Computed values

Compound & System & Functional & Remark & Result \\
\hline
*NH$_{3}$ → *NH$_{2}$ + *H on Mo(110) predosed with fluorine to 10.7 atoms nm⁻² & 1.12 nm² surface supercell & rev-vdW-DF2 & the layer has a lower arrangement that the search missed; the barrier may be too high, as the path starts above the reactants' lowest state & N-H separation at the saddle point for the dissociating bond 1.35 Å; ν‡ (magnitude of the imaginary frequency, fixed slab) 1282 cm-1; transition-state net Bader charge of the adsorbate -0.20 e; zero-point vibrational energy correction to the forward reaction barrier -0.18 eV \\
bond scission of adsorbed HN(CH$_{3}$)$_{2}$ that gives N(CH$_{3}$)$_{2}$* and H* on copper (111) & - & rev-vdW-DF2 & - & N-H separation at the saddle point for the dissociating bond 1.85 Å; ν‡ (magnitude of the imaginary frequency, fixed slab) 433 cm-1; transition-state net Bader charge of the adsorbate -0.35 e; zero-point vibrational energy correction to the forward reaction barrier -0.30 eV \\
the reaction NH* + O* → OH* + N* on Rh(211) & - & rev-vdW-DF2 & - & N-H separation at the saddle point for the dissociating bond 1.25 Å; hydrogen-oxygen distance in the activated complex (bond being formed) 1.24 Å; ν‡ (magnitude of the imaginary frequency, fixed slab) 1209 cm-1; transition-state net Bader charge of the adsorbate -1.14 e; zero-point vibrational energy correction to the forward reaction barrier -0.11 eV \\
*CH$_{2}$NH → *CH$_{2}$N + *H on t-WSi$_{2}$(112) (tetragonal phase, Si-terminated) & - & rev-vdW-DF2 & - & N-H separation at the saddle point for the dissociating bond 1.54 Å; ν‡ (magnitude of the imaginary frequency, fixed slab) 1319 cm-1; transition-state net Bader charge of the adsorbate -1.79 e; zero-point vibrational energy correction to the forward reaction barrier -0.17 eV \\
formation of NH$_{2}$* and HI* from NH$_{3}$* and I* on the (001) facet of β-Mo$_{2}$N terminated by both molybdenum and nitrogen & - & rev-vdW-DF2 & - & N-H separation at the saddle point for the dissociating bond 2.58 Å; hydrogen-iodine distance in the activated complex (bond being formed) 1.69 Å; ν‡ (magnitude of the imaginary frequency, fixed slab) 158 cm-1; transition-state net Bader charge of the adsorbate -0.48 e; zero-point vibrational energy correction to the forward reaction barrier -0.21 eV \\
NH$_{3}$_ads → NH$_{2}$_ads + H_ads on aluminum-terminated RuAl(100) & - & rev-vdW-DF2 & - & N-H separation at the saddle point for the dissociating bond 1.46 Å; ν‡ (magnitude of the imaginary frequency, fixed slab) 1403 cm-1; transition-state net Bader charge of the adsorbate -0.60 e; zero-point vibrational energy correction to the forward reaction barrier -0.22 eV \\
reaction NH3* → NH2* + H* on Si-terminated ZrSi2(021) (axes c < a < b) & - & rev-vdW-DF2 & - & N-H separation at the saddle point for the dissociating bond 1.37 Å; ν‡ (magnitude of the imaginary frequency, fixed slab) 1278 cm-1; transition-state net Bader charge of the adsorbate -0.41 e; zero-point vibrational energy correction to the forward reaction barrier -0.18 eV \\
surface reaction Ti(NH$_{2}$)F$_{3}$_ads → Ti(NH)F$_{3}$_ads + H_ads on TiN(100), N/Ti termination & - & rev-vdW-DF2 & - & N-H separation at the saddle point for the dissociating bond 1.42 Å; ν‡ (magnitude of the imaginary frequency, fixed slab) 1431 cm-1; transition-state net Bader charge of the adsorbate -0.78 e; zero-point vibrational energy correction to the forward reaction barrier -0.16 eV \\
bond scission of adsorbed NHNH that gives NHN* and H* on ruthenium (0001) & - & rev-vdW-DF2 & - & N-H separation at the saddle point for the dissociating bond 1.46 Å; ν‡ (magnitude of the imaginary frequency, fixed slab) 1195 cm-1; transition-state net Bader charge of the adsorbate -0.64 e; zero-point vibrational energy correction to the forward reaction barrier -0.20 eV \\
CNH$_{2}$* → CNH* + H* on the Al-terminated θ-CuAl$_{2}$(001) surface & - & rev-vdW-DF2 & - & N-H separation at the saddle point for the dissociating bond 1.63 Å; ν‡ (magnitude of the imaginary frequency, fixed slab) 933 cm-1; transition-state net Bader charge of the adsorbate -2.37 e; zero-point vibrational energy correction to the forward reaction barrier -0.22 eV \\
CHNH* decomposition to HCN* + H* on the Si termination of C49-TiSi$_{2}$(021) in the a < c < b cell setting & - & rev-vdW-DF2 & - & N-H separation at the saddle point for the dissociating bond 1.35 Å; ν‡ (magnitude of the imaginary frequency, fixed slab) 1246 cm-1; transition-state net Bader charge of the adsorbate -1.91 e; zero-point vibrational energy correction to the forward reaction barrier -0.20 eV \\
NH* + O* → OH* + N* on the mixed aluminum–cobalt-terminated (110) surface of CoAl & - & rev-vdW-DF2 & - & N-H separation at the saddle point for the dissociating bond 1.47 Å; hydrogen-oxygen distance in the activated complex (bond being formed) 1.14 Å; ν‡ (magnitude of the imaginary frequency, fixed slab) 1114 cm-1; transition-state net Bader charge of the adsorbate -2.30 e; zero-point vibrational energy correction to the forward reaction barrier -0.13 eV \\
the reaction NH3* + Br* → NH2* + HBr* on Si-terminated TaSi2(10-12) & - & rev-vdW-DF2 & - & N-H separation at the saddle point for the dissociating bond 1.74 Å; hydrogen-bromine distance in the activated complex (bond being formed) 1.51 Å; ν‡ (magnitude of the imaginary frequency, fixed slab) 208 cm-1; transition-state net Bader charge of the adsorbate -0.73 e; zero-point vibrational energy correction to the forward reaction barrier -0.18 eV \\
reaction of adsorbed NH$_{3}$ with adsorbed I to form adsorbed NH$_{2}$ and HI on silicon-terminated RhSi(011) (MnP-type structure with b < a < c) & - & rev-vdW-DF2 & - & N-H separation at the saddle point for the dissociating bond 3.17 Å; hydrogen-iodine distance in the activated complex (bond being formed) 1.65 Å; ν‡ (magnitude of the imaginary frequency, fixed slab) 80 cm-1; transition-state net Bader charge of the adsorbate -0.70 e; zero-point vibrational energy correction to the forward reaction barrier -0.22 eV \\
NH$_{3}$* + Cl* → NH$_{2}$* + HCl* on the Si-terminated (10$\bar{1}$1) surface of hexagonal MoSi$_{2}$ & - & rev-vdW-DF2 & the barrier may be too low, as DFT didn't follow the whole path & N-H separation at the saddle point for the dissociating bond 1.61 Å; hydrogen-chlorine distance in the activated complex (bond being formed) 1.39 Å; ν‡ (magnitude of the imaginary frequency, fixed slab) 44 cm-1; transition-state net Bader charge of the adsorbate -0.76 e; zero-point vibrational energy correction to the forward reaction barrier -0.16 eV \\
the reaction CH2C(CH2)NH* → CH2C(CH2)N* + H* on Ni-terminated δ-Ni2Si(100) (axes b < a < c) & - & rev-vdW-DF2 & - & N-H separation at the saddle point for the dissociating bond 1.52 Å; ν‡ (magnitude of the imaginary frequency, fixed slab) 1011 cm-1; transition-state net Bader charge of the adsorbate -0.99 e; zero-point vibrational energy correction to the forward reaction barrier -0.17 eV \\
CHCHNH_ads → CHCHN_ads + H_ads on silicon-terminated NiSi$_{2}$(111) & - & rev-vdW-DF2 & - & N-H separation at the saddle point for the dissociating bond 1.46 Å; ν‡ (magnitude of the imaginary frequency, fixed slab) 1306 cm-1; transition-state net Bader charge of the adsorbate -1.75 e; zero-point vibrational energy correction to the forward reaction barrier -0.19 eV \\
surface reaction NH$_{2}$CH$_{2}$CH$_{2}$N_ads → NHCH$_{2}$CH$_{2}$N_ads + H_ads on NiAl(110), Al/Ni termination & - & rev-vdW-DF2 & - & N-H separation at the saddle point for the dissociating bond 1.70 Å; ν‡ (magnitude of the imaginary frequency, fixed slab) 512 cm-1; transition-state net Bader charge of the adsorbate -1.88 e; zero-point vibrational energy correction to the forward reaction barrier -0.25 eV \\
Ta(NH$_{2}$)* dissociation to Ta(NH)* + H* over ε-TaN(10$\bar{1}$1) with N termination & - & rev-vdW-DF2 & - & N-H separation at the saddle point for the dissociating bond 1.38 Å; ν‡ (magnitude of the imaginary frequency, fixed slab) 1389 cm-1; transition-state net Bader charge of the adsorbate 0.49 e; zero-point vibrational energy correction to the forward reaction barrier -0.18 eV \\
the reaction acac* + N2H4* → Hacac* + NH2NH* on Ir(111) & Hacac: acetylacetone (enol), acac: acetylacetonate & rev-vdW-DF2 & - & N-H separation at the saddle point for the dissociating bond 1.27 Å; oxygen-hydrogen distance in the activated complex (bond being formed) 1.28 Å; ν‡ (magnitude of the imaginary frequency, fixed slab) 1075 cm-1; transition-state net Bader charge of the adsorbate -0.51 e; zero-point vibrational energy correction to the forward reaction barrier -0.13 eV \\
bond scission of adsorbed NH$_{3}$ that gives NH$_{2}$* and H* on platinum (111) & - & rev-vdW-DF2 & - & N-H separation at the saddle point for the dissociating bond 1.88 Å; ν‡ (magnitude of the imaginary frequency, fixed slab) 387 cm-1; transition-state net Bader charge of the adsorbate -0.02 e; zero-point vibrational energy correction to the forward reaction barrier -0.21 eV \\
bond scission of adsorbed CNHC that gives CNC* and H* on nickel (111) & - & rev-vdW-DF2 & - & N-H separation at the saddle point for the dissociating bond 1.42 Å; ν‡ (magnitude of the imaginary frequency, fixed slab) 1489 cm-1; transition-state net Bader charge of the adsorbate -0.85 e; zero-point vibrational energy correction to the forward reaction barrier -0.21 eV \\
reaction of adsorbed NH with adsorbed O to give adsorbed OH and adsorbed N on the Al-terminated (110) surface of Al$_{3}$Ti & - & rev-vdW-DF2 & - & N-H separation at the saddle point for the dissociating bond 1.51 Å; hydrogen-oxygen distance in the activated complex (bond being formed) 1.12 Å; ν‡ (magnitude of the imaginary frequency, fixed slab) 562 cm-1; transition-state net Bader charge of the adsorbate -3.06 e; zero-point vibrational energy correction to the forward reaction barrier -0.11 eV \\
the reaction CH2NH2* → CH2NH* + H* on Si-terminated NbSi2(10-12) & - & rev-vdW-DF2 & - & N-H separation at the saddle point for the dissociating bond 1.60 Å; ν‡ (magnitude of the imaginary frequency, fixed slab) 1112 cm-1; transition-state net Bader charge of the adsorbate -1.15 e; zero-point vibrational energy correction to the forward reaction barrier -0.23 eV \\
dissociation of CH$_{3}$NH* into CH$_{3}$N* and H* on the Si-terminated TiSi(210) surface (lattice parameters b < c < a) & - & rev-vdW-DF2 & - & N-H separation at the saddle point for the dissociating bond 1.40 Å; ν‡ (magnitude of the imaginary frequency, fixed slab) 1252 cm-1; transition-state net Bader charge of the adsorbate -1.19 e; zero-point vibrational energy correction to the forward reaction barrier -0.18 eV \\
NH* + O* → OH* + N* on the Si-terminated PtSi(011) surface (b < a < c) & - & rev-vdW-DF2 & the barrier may be too low, as DFT didn't follow the whole path & N-H separation at the saddle point for the dissociating bond 1.39 Å; hydrogen-oxygen distance in the activated complex (bond being formed) 1.18 Å; ν‡ (magnitude of the imaginary frequency, fixed slab) 1098 cm-1; transition-state net Bader charge of the adsorbate -2.25 e; zero-point vibrational energy correction to the forward reaction barrier -0.13 eV \\
surface reaction Hf(NH$_{2}$)I$_{2}$_ads → Hf(NH)I$_{2}$_ads + H_ads on HfN(100), Hf/N termination & - & rev-vdW-DF2 & the program warned about an electronic state; the barrier may be too low, as DFT didn't follow the whole path & N-H separation at the saddle point for the dissociating bond 1.33 Å; ν‡ (magnitude of the imaginary frequency, fixed slab) 1302 cm-1; transition-state net Bader charge of the adsorbate -0.76 e; zero-point vibrational energy correction to the forward reaction barrier -0.17 eV \\
bond scission of adsorbed (CH$_{3}$)$_{3}$CNH that gives (CH$_{3}$)$_{3}$CN* and H* on tungsten (110) & - & rev-vdW-DF2 & - & N-H separation at the saddle point for the dissociating bond 1.21 Å; ν‡ (magnitude of the imaginary frequency, fixed slab) 562 cm-1; transition-state net Bader charge of the adsorbate -0.75 e; zero-point vibrational energy correction to the forward reaction barrier -0.16 eV \\
CHNH$_{2}$_ads → CHNH_ads + H_ads on aluminum-terminated Al$_{3}$Ta(110) & - & rev-vdW-DF2 & - & N-H separation at the saddle point for the dissociating bond 1.64 Å; ν‡ (magnitude of the imaginary frequency, fixed slab) 1129 cm-1; transition-state net Bader charge of the adsorbate -1.82 e; zero-point vibrational energy correction to the forward reaction barrier -0.23 eV \\
the reaction NH3* + Cl* → NH2* + HCl* on Al/Sc-terminated Al3Sc(111) & - & rev-vdW-DF2 & - & N-H separation at the saddle point for the dissociating bond 1.75 Å; hydrogen-chlorine distance in the activated complex (bond being formed) 1.39 Å; ν‡ (magnitude of the imaginary frequency, fixed slab) 183 cm-1; transition-state net Bader charge of the adsorbate -0.88 e; zero-point vibrational energy correction to the forward reaction barrier -0.14 eV \\